Computed values

## LaZnAsO (R-3m)
r²SCAN results
bulk modulus: 90 GPa

## Ru2Sr3O9 (P-1, triclinic)
r²SCAN results
bulk modulus: 49 GPa

## AlZn2Ag4 (Cmmm, orthorhombic)
r²SCAN results
bulk modulus: 95 GPa

## Ir2Mg2B (Immm, orthorhombic)
r²SCAN results
bulk modulus: 149 GPa

## Zr2SbS (R3m)
r²SCAN results
bulk modulus: 119 GPa

## In2Au4MgBa (R-3m, rhombohedral)
r²SCAN results
bulk modulus: 62 GPa

## ZrSnSe3 (C2/m)
r2SCAN+rVV10 results
bulk modulus: 30 GPa

## C16H8Ag2F6N2O4 (C2/c, monoclinic)
r2SCAN+rVV10 results
bulk modulus: 18 GPa

## YCN2F (Cmcm, orthorhombic)
r²SCAN results
bulk modulus: 90 GPa

## CuZr3Hf3Sb2 (P-62m, hexagonal)
r²SCAN results
bulk modulus: 125 GPa

## AlZn3Ca2 (Cm, monoclinic)
r²SCAN results
bulk modulus: 51 GPa

## Sn4NiCoLa2 (Amm2, orthorhombic)
r²SCAN results
bulk modulus: 78 GPa

## RhMg2Sc (I4/mmm, tetragonal)
r²SCAN results
bulk modulus: 68 GPa

## H4N2SO2 (Fdd2, orthorhombic)
r2SCAN+rVV10 results
bulk modulus: 22 GPa

## stannite MnCu2GeSe4
r²SCAN results
bulk modulus: 65 GPa

## GaIr2Sc3 (P4/mmm, tetragonal)
r²SCAN results
bulk modulus: 134 GPa

## VTi3C2Sb2 (P3m1, trigonal)
r²SCAN results
bulk modulus: 153 GPa

## TiCrSi4 (P2)
r²SCAN results
bulk modulus: 160 GPa

## CrLiP2O7 (P21, monoclinic)
r2SCAN+U results
bulk modulus: 77 GPa

## RuMgGe4 (I4/mcm, tetragonal)
r²SCAN results
bulk modulus: 93 GPa

## Cr8P5 (Amm2)
r²SCAN results
bulk modulus: 86 GPa

## wurtz-stannite CdLi2GeS4
r²SCAN results
bulk modulus: 42 GPa

## Y5Zr (Amm2)
r²SCAN results
bulk modulus: 46 GPa

## In3PdMg4 (P4/mmm, tetragonal)
r²SCAN results
bulk modulus: 55 GPa

## Ba2Zn7Al (P-4m2)
r²SCAN results
bulk modulus: 45 GPa

## Ba2ScPuO6 (Fm-3m)
r²SCAN results
bulk modulus: 139 GPa

## La2ZrIrAs2O2 (P-4m2)
r²SCAN results
bulk modulus: 95 GPa

## Zn3ScP3 (P63/mmc, hexagonal)
r²SCAN results
bulk modulus: 87 GPa

## FeNi6Pt (P4/mmm)
r²SCAN results
bulk modulus: 219 GPa

## PdSc3S (Cmcm, orthorhombic)
r²SCAN results
bulk modulus: 91 GPa

## PdNb5Ta4 (P4/mmm, tetragonal)
r²SCAN results
bulk modulus: 190 GPa

## V2MoCo (P4/mmm)
r²SCAN results
bulk modulus: 218 GPa